Simulation summary

Compound  Space group  System  Theory  Remark  Result
orthorhombic OsF$_2$I$_2$  No. 65  -  vdW-DF2  -  largest spin moment on one atom 1.354 μB
orthorhombic Fe$_3$Pt$_2$Pd  No. 74  spins alternating (110) planes  r²SCAN  -  volume 13.9 Å³/atom
triclinic Pb$_3$HgTe$_4$  No. 2  P-1 order  r²SCAN  doubtful: the gap is so narrow that the bands may be inverted  hole mass (harmonic mean over directions) 0.364 m_e
orthorhombic copper(II) molybdate  No. 63  -  PBEsol  without LO-TO splitting  top optical phonon 939 cm-1
rhombohedral SrZrPI  No. 160  -  HSE06  -  computed band gap 0.00 eV
orthorhombic NbCoNiCu  No. 47  -  SevenNet-0 (machine-learned potential)  doubtful: it relaxed to a cell whose proportions differ from the given one's by over 8%  energy of formation -0.05 eV/atom
orthorhombic molybdenum diarsenide  No. 36  +2% biaxial strain in the (001) plane, other dimensions held  r²SCAN  -  mean distance to the nearest neighbour 2.491 Å; shortest distance from As to its first shell of neighbours 2.427 Å; longest distance from As to its first shell of neighbours 2.672 Å
tetragonal RbMgAgTe$_2$  No. 119  -  WC  -  mean electron mass 0.16 m_e
clinopyroxene manganese metagermanate  -  spins alternating (001) planes  HSE06  -  computed band gap 2.51 eV
trigonal Cu$_5$In$_2$Sn$_2$  No. 164  at 0.5 GPa  LDA  doubtful: the average over energy may be far from the value at the Fermi level itself, and can even change the other way  density of states within about 0.2 eV of the Fermi level 0.351 states/eV per atom
tetragonal Mn$_3$Pd$_3$Pt$_2$Ni$_2$  No. 99  -  r²SCAN  -  spin polarisation near the Fermi level -37.25 %; largest spin moment on one atom 4.082 μB
tetragonal OBr$_2$  No. 141  at 0.5 GPa  rev-vdW-DF2  -  volume 22.1 Å³/atom